| formula | symmetry | system | method | remark | result |
|---|---|---|---|---|---|
| a-Al₂O₃ with F coverage of 7.2 nm⁻² | - | C atom (bonded to 3 H and C) of intact adsorbed acetic acid, at a coverage of 0.90/nm² | PBEsol ΔSCF on r²SCAN+rVV10 geometries | not checked against measurements; one small patch, and a learned potential made the glass; the surface is metastable, as it has a lower form | ΔBE(C 1s) vs. C bonded to 3 H and C in AcOH(g) 1.03 eV |
| isolated neutral Se–Xe diatomic system | - | lowest-energy state found, with respect to the isolated atoms | scalar-relativistic ωB97M-V | not checked against measurements | energy relative to the separated atoms at R = 0.3 Å 10737.5 eV; energy relative to the separated atoms at R = 0.35 Å 7315.2 eV; energy relative to the separated atoms at R = 0.4 Å 5091.4 eV; energy relative to the separated atoms at R = 0.45 Å 3592.9 eV; energy relative to the separated atoms at R = 0.5 Å 2624.5 eV; energy relative to the separated atoms at R = 0.6 Å 1507.4 eV |
| c-silicon | - | Al at a substitutional site, charge -1, defect conc. 1E20 cm-3, w/o free-carrier scattering | PBEsol (partly with r²SCAN force constants) + T-matrix and Boltzmann transport | the same calculation in r2SCAN missed its lab check on dopants that give free carriers | avg. phonon-defect scattering rate (ΔIFC only, f = 1 THz) 0.030 ns⁻¹; avg. phonon-defect scattering rate (ΔIFC only, f = 1.5 THz) 0.16 ns⁻¹; avg. phonon-defect scattering rate (ΔIFC only, f = 2 THz) 0.61 ns⁻¹; avg. phonon-defect scattering rate (ΔIFC only, f = 3 THz) 24 ns⁻¹; avg. phonon-defect scattering rate (ΔIFC only, f = 4 THz) 79 ns⁻¹; avg. phonon-defect scattering rate (ΔIFC only, f = 6 THz) 44 ns⁻¹ |
| reaction Al(CH3)3* → Al(CH3)2* + CH3* on Al-terminated θ-CuAl2(001) precovered with 1.6 dmap per nm² | - | 1.83 nm² cell, dmap: 1-dimethylamino-2-propoxide | harmonic transition-state theory on r²SCAN+rVV10//rev-vdW-DF2 | the same calculation in rev-vdW-DF2 missed its lab check on clean surfaces' barriers; the layer rearranges into a higher form than its reference, and a lower one may exist; may be too fast, as any rise to the separated fragments isn't counted | log10(kf/s⁻¹) at 200 °C 11.2; log10(kf/s⁻¹) at 300 °C 11.5; log10(kf/s⁻¹) at 400 °C 11.7; base-10 logarithm of the reaction probability per incident gas molecule at 300 °C, if not blocked by the layer 0.0 |
| TiN(111) slab capped by a complete O plane in place of the next N plane, with one O–H bond per three capping O atoms | - | Cl atom (in Cl3Hf; bonded to Hf; one of 3 alike) of the adsorbed product of the step O-H* + HfCl4 → O-HfCl3* + HCl, at a coverage of 1.08/nm² | r²SCAN ΔSCF on r²SCAN+rVV10 geometries | not checked against measurements; an idealized termination; the product may have lower forms | Cl 2p3/2 BE shift (after adding the work function of the surface without adsorbates, reference: Cl attached to Hf in HfCl₄ vapor) -4.08 eV; initial-state term of ΔEB(Cl 2p3/2) relative to Cl attached to Hf in HfCl₄ gas, after adding the work function Φ of the adsorbate-free surface -2.51 eV; final-state contribution to the Cl 2p3/2 core-level shift relative to Cl bonded to Hf in gas-phase HfCl₄, with the work function of the adsorbate-free surface added -1.57 eV |
| uncovered Ir(111) surface | - | reaction Cl* + AlMe2* → AlMe2Cl (ligand's removal by a reducing agent's fragment; following AlMe2Cl → AlMe2* + Cl*; the grafted Al is bonded to three Ir of the surface), 1.02 nm² supercell | r²SCAN+rVV10 | not checked against measurements | reaction energy to the separated products 2.35 eV; ΔE_rxn (adsorbed products, before desorption) -0.06 eV; energy of desorption of the gaseous product 2.41 eV |
| Al6Re | Cmcm | Al vacancy, site of multiplicity 8 and symmetry m.. | r²SCAN + dilute-defect thermodynamics with r²SCAN vibrations | this method missed its lab check on diffusion in compounds | lg cd at thermal equilibrium, 400 °C, stoichiometric material, cd per lattice site -9.6; log₁₀ of the thermal-equilibrium defect concentration per lattice site at 400 °C for an 0.2 at.% Al excess -10.7; log₁₀ of the thermal-equilibrium defect concentration per lattice site at 400 °C for an 0.2 at.% Re excess -8.2 |
| monoclinic zirconia | #14 | N interstitial, charge +3, C1 symmetry, local vibrational mode: the 2nd highest of 3, mainly a stretch of O-N | RPBE at r²SCAN's lattice | its lab check passed, but had no case like this | ν_harm 1155 cm⁻¹ |
| β-silicon nitride | #176 | Ta interstitial, charge +1, spin 1, about S6 symmetry, nucleus: Ta with 6 N at 2.40 to 2.41 Å, part of the defect and with the most spin | HSE | - | ∫(ρ↑ − ρ↓) dV over the atom's Voronoi cell 1.483 electrons; s-orbital spin population in the atom's PAW sphere 0.511 electrons; PAW-sphere p spin population of the atom -0.003 electrons; integrated d spin density inside the atomic PAW sphere 1.144 electrons |
| a-In–Ga–Zn–O with cation ratio In:Ga:Zn = 1:1:2 | - | O atom (neighbours Ga at 1.92 Å (which has 5 O), Zn at 2.04 Å (4 O), Zn at 2.14 Å (4 O), In at 2.19 Å (6 O); 2.29 Å from the defect) at an O vacancy holding one H (charge +1; as H on metal; the missing O was bonded to 1 In, 1 Ga and 2 Zn; nearest metals Zn at 1.6 Å, In at 2.0 Å, Ga at 2.5 Å, Zn at 3.1 Å and Zn at 3.3 Å) | r²SCAN | not checked against measurements; a learned potential made the glass; includes a lasting rearrangement of the glass; without the cell's charged background, about 0.2 eV higher per unit of positive charge; with the core hole its sign may differ | ΔEB(O 1s, initial state) with respect to the pristine-film O average 0.12 eV; defect-induced initial-state shift in the O 1s binding energy of the same atom 0.69 eV |
| rhodium (Rh) | #225 | constant hydrostatic P = −2 GPa, tension ∥ [111], other σij relaxed, σ and ε referenced to the state under P alone | r²SCAN | run without spin, though a magnetic state lies lower at the highest stress | stiffness of the softest long-wavelength acoustic mode at a tensile strain of 5% 91.3 GPa; stiffness of the softest long-wavelength acoustic mode at a tensile strain of 7.5% 70.3 GPa |
| a-In–Ga–Zn–O with cation ratio In:Ga:Zn = 2:1:2 | - | Zn atom (bonded to 4 O and 1 H; to 4 O without the defect; 1.69 Å from the defect) at an O vacancy holding two H (charge 0; as two H on metals; the missing O was bonded to 2 In, 1 Ga and 1 Zn; nearest metals Zn at 1.9 Å, In at 2.2 Å, Ga at 2.3 Å, In at 2.6 Å and Zn at 3.1 Å) | HSE06 on r²SCAN geometries | such values missed their lab check; a learned potential made the glass; includes a lasting rearrangement of the glass | ⁶⁷Zn quadrupole coupling C_Q (eQV_zz/h) 9.9 MHz |
| gaseous InBr2 | - | - | PBE0-D3(BJ) | - | μ 2.24 D; HOMO level -6.85 eV; calculated HOMO–LUMO gap 2.46 eV; zero-point vibrational energy (ZPVE) 3.1 kJ mol⁻¹; standard molar entropy at 298 K 333 J/(mol K); harmonic vibrational frequency of the most intense IR band 250 cm⁻¹ |
| N_O+F near the a-SiO₂/a-InGaZnO₄ interface (model 2) | - | 1.5 Å deep in a-InGaZnO₄, measured from interface 1 | HSE | one site in one model; a metastable level; the glass itself may hold the carrier; includes a wider rearrangement of the stack; this method missed its lab check | trap energy ET − EV for the +2/+1 transition, with respect to the a-InGaZnO₄ valence band 1.76 eV |
| Ru₂CaAs₂ | #139 | - | r²SCAN | - | unit cell dimension a 4.179 Å; unit cell dimension c 10.365 Å |
| reaction CF3C(O)2CHC(CF3)O* → hfac* + O* on Cu(111) | - | hfac: hexafluoroacetylacetonate | harmonic transition-state theory on rev-vdW-DF2 | this method missed its lab check on barriers | log10(kf/s⁻¹) at 200 °C 9.6; log10(kf/s⁻¹) at 300 °C 10.3; log10(kf/s⁻¹) at 400 °C 10.8; log10 of the reverse rate constant in s⁻¹ at 300 °C, per site at unit coverages 9.8 |